Computed values

Within DFT (PBEsol), GaInAs2 (C2/m) (on the lattice of GaInSb2) is found to have a D(E) averaged from about 0.2 eV below to about 0.2 eV above E_F of 0.455 states/eV per atom and a mean magnitude of the group velocity on the Fermi surface of 7.283 10⁵ m/s. HfVO4 (P4/mmm) was studied in DFT (PBE), where its D(E) averaged from about 0.2 eV below to about 0.2 eV above E_F equals 0.292 states/eV per atom, its spin polarization ratio near the Fermi energy equals 100 % and its maximum local spin moment equals 1.232 μB. Within SCAN, TiPtNi2Si4 (Pm) is found to have a D(E) averaged from about 0.2 eV below to about 0.2 eV above E_F of 0.417 states/eV per atom. TiZrHf2N4 (P2/m) (-1% (001) biaxial strain) was studied in optB88-vdW, where its D(E) averaged from about 0.2 eV below to about 0.2 eV above E_F equals 0.389 states/eV per atom. Mn2CuAgAs2 (P-4m2) was studied in DFT (PBEsol), where its D(E) averaged from about 0.2 eV below to about 0.2 eV above E_F equals 0.573 states/eV per atom, its spin polarization ratio near the Fermi energy equals -23.14 % and its maximum local spin moment equals 3.211 μB. AlZn (P-6m2) was studied in DFT (PBE), where its D(E) averaged from about 0.2 eV below to about 0.2 eV above E_F equals 0.348 states/eV per atom. TiWSi2 (Pmc21) was studied in DFT (PBEsol), where its D(E) averaged from about 0.2 eV below to about 0.2 eV above E_F equals 0.718 states/eV per atom. Within DFT-LDA, CdSc (Pm-3m) (fixed AuCd cell) is found to have a D(E) averaged from about 0.2 eV below to about 0.2 eV above E_F of 1.266 states/eV per atom and a mean magnitude of the group velocity on the Fermi surface of 2.697 10⁵ m/s. Al2Mo3Nb3 (Pmm2) was studied in DFT (PBEsol), where its D(E) averaged from about 0.2 eV below to about 0.2 eV above E_F equals 0.901 states/eV per atom. Within r2SCAN+rVV10, TiHf2Se4Te2 (P3m1) (fixed Hf2ZrSe4Te2 cell) is found to have a D(E) averaged from about 0.2 eV below to about 0.2 eV above E_F of 0.274 states/eV per atom. Measurements on Pd (Fm-3m) find a shear modulus of 43 GPa (polycrystal, 298 K, coarse-grained, ultrasonic), a Young's modulus of 121 GPa (isotropic mean value), a C11 of 234.1 GPa (fcc, 0 K) and a C12 of 176 GPa (cubic, single crystal). face-centered cubic Pd was studied in optB88-vdW, where its D(E) averaged from about 0.2 eV below to about 0.2 eV above E_F equals 2.204 states/eV per atom, its mean magnitude of the group velocity on the Fermi surface equals 2.793 10⁵ m/s, its Hill shear modulus equals 40.88 GPa, its polycrystalline Young's modulus (Hill) equals 113.8 GPa, its elastic stiffness c11 equals 204.9 GPa and its elastic stiffness c12 equals 159.6 GPa. Within DFT (PBEsol), MoWN2 (P63/mmc) is found to have a D(E) averaged from about 0.2 eV below to about 0.2 eV above E_F of 0.354 states/eV per atom. TiVO4 (Cmmm) (-0.8% biaxial strain in the (100) plane) was studied in PBE+U, where its D(E) averaged from about 0.2 eV below to about 0.2 eV above E_F equals 0.377 states/eV per atom, its spin polarization ratio near the Fermi energy equals 100 % and its maximum local spin moment equals 1.062 μB. CSi3 (Fmm2) was studied in DFT (PBE), where its D(E) averaged from about 0.2 eV below to about 0.2 eV above E_F equals 0.257 states/eV per atom and its mean magnitude of the group velocity on the Fermi surface equals 6.062 10⁵ m/s. purple plague (Al2Au) ([001] axis strained uniaxially by +1.5%) was studied in DFT (PBEsol), where its D(E) averaged from about 0.2 eV below to about 0.2 eV above E_F equals 0.304 states/eV per atom, its mean magnitude of the group velocity on the Fermi surface equals 10.79 10⁵ m/s, its strain energy equals 0.958 meV atom⁻¹ and its axial stress under uniaxial loading (tensile positive) equals 1.096 GPa. ZnMg3Se4 (Pm-3m) was studied in DFT-LDA (remark: doubtful), where its D(E) averaged from about 0.2 eV below to about 0.2 eV above E_F equals 0.063 states/eV per atom. YGaPb (P-62m) was studied in AM05 (remark: doubtful), where its D(E) averaged from about 0.2 eV below to about 0.2 eV above E_F equals 0.515 states/eV per atom. Within DFT (PBEsol), MnTiBa2Sb4 (I-4m2) (shear strain of +0.75% between the [110] and [001] directions) (remark: doubtful) is found to have a D(E) averaged from about 0.2 eV below to about 0.2 eV above E_F of 0.522 states/eV per atom, a spin polarization ratio near the Fermi energy of -77.85 %, a maximum local spin moment of 3.567 μB, a strain energy of 0.151 meV atom⁻¹ and a stress in shear of 0.214 GPa. Within r2SCAN meta-GGA, SnPdAg2 (Pm) (-1% (100) biaxial strain) is found to have a D(E) averaged from about 0.2 eV below to about 0.2 eV above E_F of 0.339 states/eV per atom, a strain energy of 1.613 meV atom⁻¹ and a mean in-plane stress σ_∥ (positive = tensile) of -1.462 GPa. PbGe2Si5 (R3m) was studied in DFT-LDA, where its D(E) averaged from about 0.2 eV below to about 0.2 eV above E_F equals 0.086 states/eV per atom. Within DFT (PBEsol), MoTa2N3 (P-6m2) (at 4 GPa) (remark: doubtful: the average over energy may be far from the value at the Fermi level itself, and can even change the other way) is found to have a D(E) averaged from about 0.2 eV below to about 0.2 eV above E_F of 0.370 states/eV per atom. Within revPBE, NaTl-type AlLi is found to have a D(E) averaged from about 0.2 eV below to about 0.2 eV above E_F of 0.182 states/eV per atom and a mean magnitude of the group velocity on the Fermi surface of 5.432 10⁵ m/s. TaLi2Te2 (P-4m2) was studied in DFT (PBEsol), where its D(E) averaged from about 0.2 eV below to about 0.2 eV above E_F equals 0.776 states/eV per atom. Within PW91, ZrNbN2 (P4/mmm) (+3.6% biaxial strain in the (001) plane, other dimensions held) is found to have a D(E) averaged from about 0.2 eV below to about 0.2 eV above E_F of 0.508 states/eV per atom, a strain energy of 55.47 meV atom⁻¹ and a mean in-plane stress σ_∥ (positive = tensile) of 19.82 GPa.